Simulation summary

DD-RSH-CAM with spin-orbit coupling predicts that BaLuHO2 [P4/mmm] has a calculated difference between the lowest direct and fundamental band gaps (E_dir − Eg) in DD-RSH-CAM of 0.38 eV.

DD-RSH-CAM with spin-orbit coupling gives CuAl3PN5 [C2221] a calculated difference between the lowest direct and fundamental band gaps (E_dir − Eg) in DD-RSH-CAM of 0.72 eV.

DD-RSH-CAM with spin-orbit coupling predicts that Cu3Be2B3Te8 [P-4] has a calculated difference between the lowest direct and fundamental band gaps (E_dir − Eg) in DD-RSH-CAM of 0.00 eV.

DD-RSH-CAM with spin-orbit coupling predicts that β-GaNaO2 has a calculated difference between the lowest direct and fundamental band gaps (E_dir − Eg) in DD-RSH-CAM of 0.00 eV.

DD-RSH-CAM with spin-orbit coupling predicts that Ta2Sr2O7 [Cmcm, no. 63] has a calculated difference between the lowest direct and fundamental band gaps (E_dir − Eg) in DD-RSH-CAM of 0.00 eV.

DD-RSH-CAM with spin-orbit coupling predicts that Sr3Mg5Se8 [R-3m] has a calculated difference between the lowest direct and fundamental band gaps (E_dir − Eg) in DD-RSH-CAM of 0.13 eV.

DD-RSH-CAM with spin-orbit coupling gives ordered Cd0.5Zn0.5SiP2 [I-4, no. 82] a calculated difference between the lowest direct and fundamental band gaps (E_dir − Eg) in DD-RSH-CAM of 0.00 eV.

DD-RSH-CAM with spin-orbit coupling gives trirutile-type Al2TeO6 a calculated difference between the lowest direct and fundamental band gaps (E_dir − Eg) in DD-RSH-CAM of 0.00 eV.

DD-RSH-CAM with spin-orbit coupling gives AlLiGeTe4 [I-4, no. 82] a calculated difference between the lowest direct and fundamental band gaps (E_dir − Eg) in DD-RSH-CAM of 0.92 eV.

DD-RSH-CAM with spin-orbit coupling predicts that NaAlGeTe4 [I-4] has a calculated difference between the lowest direct and fundamental band gaps (E_dir − Eg) in DD-RSH-CAM of 0.52 eV.

DD-RSH-CAM gives AlK2F5 [P4/mmm, no. 123] a calculated difference between the lowest direct and fundamental band gaps (E_dir − Eg) in DD-RSH-CAM of 0.03 eV.

DD-RSH-CAM with spin-orbit coupling predicts that ordered Mg0.5Zn0.5SiP2 [I-4, no. 82] has a calculated difference between the lowest direct and fundamental band gaps (E_dir − Eg) in DD-RSH-CAM of 0.00 eV.